Calculated properties

DFT-r2SCAN run on Mg3Au in P6_3/mmc finished: permittivity at 633 nm (ε1) = -12, permittivity at 633 nm (ε2) = 24
DFT-r2SCAN run on CaZrPt2As2 in P6_3/mmc finished: permittivity at 633 nm (ε1) = 7.8, permittivity at 633 nm (ε2) = 9.9
DFT-r2SCAN run on NaPd3H2 in Cmmm finished: permittivity at 633 nm (ε1) = -0.32, permittivity at 633 nm (ε2) = 15
DFT-r2SCAN run on Ti3W in P2_1/m finished: permittivity at 633 nm (ε1) = 0.50, permittivity at 633 nm (ε2) = 20
DFT-r2SCAN run on V4Cr5Al in P4/mmm finished: permittivity at 633 nm (ε1) = 17, permittivity at 633 nm (ε2) = 20
DFT-r2SCAN run on Ca4Pt2Cu in R-3m finished: permittivity at 633 nm (ε1) = -2.9, permittivity at 633 nm (ε2) = 17
DFT-r2SCAN run on AuGaAl in P4/nmm finished: permittivity at 633 nm (ε1) = -5.6, permittivity at 633 nm (ε2) = 9.9
DFT-r2SCAN run on Sc6Si2AsSe3 in C2/m finished: permittivity at 633 nm (ε1) = 4.1, permittivity at 633 nm (ε2) = 14
DFT-r2SCAN run on Cs2YZn3F12 in R-3m finished: permittivity at 633 nm (ε1) = 1.5, permittivity at 633 nm (ε2) = 0.45
DFT-r2SCAN run on Pd7SnBi2As2 in I4/mmm finished: permittivity at 633 nm (ε1) = -16, permittivity at 633 nm (ε2) = 25
DFT-r2SCAN run on Y4Ir3Ga in Pmm2 finished: permittivity at 633 nm (ε1) = -2.9, permittivity at 633 nm (ε2) = 23
r2SCAN+rVV10 run on Cs3Ag2SrBr9 in P-3m1 finished: permittivity at 633 nm (ε1) = 0.19, permittivity at 633 nm (ε2) = 3.0